First-principles data

Crystal, Case, Functional, Remark, Result
"hydroxylated α-Al2O3(0001), with 15.3 bridging OH per nm²", "C atom (in a molecule with no bond to the surface; bonded to 3 H and C) of intact adsorbed acetic acid, coverage 0.73 per nm²", PBEsol ΔSCF on r2SCAN+rVV10 geometries, -, BE(C 1s) relative to E_vac of the surface prior to adsorption (single-line experimental calibration) 290.36 eV
aqueous cleavage of the Ge-N bond of Ge(OH)3-NHGeH3 (a cluster model of germanium oxynitride) by H3PO4, "3 additional explicit water molecules, 1 M etchant, associative mechanism", LC-ωPBE-D3(BJ)/SMD//B3LYP-D4, this method missed its lab check, "ΔG‡(25 °C, largest rise from reactants or any earlier minimum) 43.6 kJ/mol; log10(k_Eyring/s⁻¹) per bond at 25 °C with 1 mol/L etchant 5.2"
silicon in place of an tantalum atom in amorphous Ta4N5, average over sites, PBEsol on r2SCAN geometries, not checked against measurements; a learned potential made the glass; sites were chosen for an easy hop of the host's atom, migration barrier into a neighboring Ta vacancy 0.62 eV
adsorbed Cl atom on AlN(10-10) with every outermost Al capped by one OH and every outermost N by one H, areal density of adsorbates: 1.08 nm⁻², RPBE-D3//r2SCAN+rVV10, "not checked against measurements; the surface is metastable, as it has a lower form", adsorbate binding energy E_b (more negative = stronger binding) -0.78 eV; E(adsorbate/surface) − E(surface) − ½E(Cl2) 0.52 eV
"ZrO2, tetragonal, S.G. P42/nmc, cation sites 6.25% Sr and 6.25% Mo", "fully relaxed, single Zr28Sr2Mo2O64 SQS", r2SCAN+rVV10, not checked against measurements, smallest of the three pseudocubic lattice parameters 5.111 angstrom; second-longest pseudocubic lattice parameter 5.145 angstrom; maximum pseudocubic lattice parameter 5.220 angstrom
amorphous ternary oxide containing indium and zinc in a mole ratio of 1 to 5, "Zn atom (bonded to 4 O; 3.65 Å from the defect) at an O vacancy (charge 0; the missing O was bonded to 1 In and 4 Zn; nearest metals Zn at 1.7 Å, Zn at 1.7 Å, In at 2.3 Å, Zn at 2.3 Å and Zn at 2.4 Å)", r2SCAN, such values missed their lab check; a learned potential made the glass; it may ionize in a larger cell, ⁶⁷Zn quadrupolar coupling constant C_Q -19.8 MHz; EFG asymmetry parameter η 0.55
amorphous InGaZnO4 (cooled at 270 K/ps), "Zn atom (bonded to 4 O; 3.93 Å from the defect) (the lower in shift of 2 such) at an O vacancy holding one H (charge +1; as H on metal; the missing O was bonded to 1 In, 1 Ga and 2 Zn; nearest metals Zn at 1.6 Å, In at 2.2 Å, Zn at 2.6 Å, Ga at 3.1 Å and In at 3.4 Å)", r2SCAN, "not checked against measurements; a learned potential made the glass; includes a lasting rearrangement of the glass; without the cell's charged background, about 0.2 eV higher per unit of positive charge; with the core hole its sign may differ", "initial-state Zn 1s core-level shift (CLS) from the mean Zn binding energy in the defect-free film -0.21 eV; Zn 1s binding energy shift without final-state effects, relative to the same atom in the absence of the defect -0.23 eV"
rhombohedral AlF3, O interstitial defect (O_i), r2SCAN, the spin is unsure; a lower state may be missing; the guest may have taken a host atom's site, number of unpaired electrons (q = -2) 0.0
amorphous ternary oxide containing gallium and zinc in a mole ratio of 2 to 1, "Ga atom (neighbours O at 1.81, 1.84, 1.87 and 1.91 Å; nearest metal Zn at 2.77 Å; 4.71 Å from the defect) at an O vacancy (charge +1; the missing O was bonded to 2 Ga and 1 Zn; nearest metals Zn at 1.9 Å, Ga at 2.1 Å, Ga at 2.3 Å, Ga at 3.5 Å and Zn at 3.8 Å)", LAK on r2SCAN geometries, not checked against measurements; a learned potential made the glass; the isotropic part lacks core polarization; this form is never the stable one in HSE06, A_iso(⁶⁹Ga) 33.7 MHz; ⁶⁹Ga hyperfine tensor principal component with the smallest absolute value 31.4 MHz; intermediate-magnitude ⁶⁹Ga A-tensor principal component 31.7 MHz; ⁶⁹Ga hyperfine tensor eigenvalue of greatest magnitude 38.1 MHz
the reaction COH* → OH* + C* on Si/Ti-terminated Ti5Si3(0001), -, harmonic transition-state theory on optB88-vdW//rev-vdW-DF2, the same calculation in rev-vdW-DF2 missed its lab check on barriers; the program warned about an electronic state; its magnetic state may differ from rev-vdW-DF2's, "log10(k_1/s⁻¹), forward step, T = 200 °C 8.8; log10(k_1/s⁻¹), forward step, T = 300 °C 9.6; log10(k_1/s⁻¹), forward step, T = 400 °C 10.1; log10 of the reverse rate constant in s⁻¹ at 300 °C, per site at unit coverages -11.8"
aqueous half-reaction [MnF(H2O)5]²⁺ + e⁻ ⇌ [MnF(H2O)5]⁺, -, PBE0-D3(BJ)/SMD//B3LYP-D4 with 12 explicit outer waters, the method's mean absolute error on like measurements is 0.19 V, standard electrode potential vs SHE 1.31 V
aqueous ([Ge(OH)5]⁻ + 2 H⁺)/([Ge(OH)3]⁻ + 2 H2O) half-cell (n = 2), -, ωB97M-V/SMD//B3LYP-D4 with no outer waters, this method missed its lab check; the method's mean absolute error on like measurements is 0.49 V, standard electrode potential vs SHE -0.14 V